compound, space group, system, functional, remark, top optical phonon [cm⁻¹]
Al1 Bi2 O6 Sc1, "R3, rhombohedral", (0001) in-plane biaxial strain of +1.5%, DFT (r2SCAN), without LO-TO splitting, 695